Computed values

| Compound | Case | Functional | Remark | Result |
|---|---|---|---|---|
| Si–N bond scission by aqueous HF/H₃PO₄ in the SiN_x model cluster Si(NH₂)₃-NHSiH₃ | 1 M pre-complexed etchant, +3 explicit H2O, associative route | ωB97M-V/SMD//B3LYP-D4 | this method missed its lab check; the vibrations don't confirm a saddle | electronic energy of the first transition state (Si-F bond formation) relative to the separated reactants -75.7 kJ mol⁻¹ |
| bare C54-TiSi2(001) | HfCl4 adsorbed on a full inhibitor layer of butanethiol (bound by BuSH → C4H9S* + H*; 5.1 per nm²), less one molecule per cell,, 1.57 nm² cell, gas at 10 Pa | transition-state theory on r2SCAN+rVV10 | not checked against measurements; it binds more strongly between the inhibitors; rates may be too high at low temperature; the slab has a lower form; with estimated vibrations | log10 θ_mol,eq (fractional, non-reactive) at 250 °C -8.6 |
| amorphous SiO₂ with 4.1 OH/nm² | HfCl4 adsorbed on a full inhibitor layer of HCOOH (bound by HCOOH + OH* → CHO2* + H2O; 4.1 per nm²), surface cell area 1.45 nm² | transition-state theory on rev-vdW-DF2//r2SCAN+rVV10 | not checked against measurements; one patch of a glass that a learned potential made; the slab has a lower form; with estimated vibrations | k_B T² d ln k_des/dT for molecular desorption at 250 °C 1.02 eV; base-10 logarithm of the rate constant for desorption of the intact molecule in s⁻¹ at 150 °C 5.9; base-10 logarithm of the rate constant for desorption of the intact molecule in s⁻¹ at 250 °C 8.2; base-10 logarithm of the rate constant for desorption of the intact molecule in s⁻¹ at 350 °C 9.7 |
| gas-phase DI process e⁻ + IrO(OH)₂ → 2e⁻ + IrO(OH)⁺ + OH | - | PBE0-D3(BJ)//ωB97X-D3(BJ) | not checked against measurements | thermochemical threshold at 0 K 12.71 eV |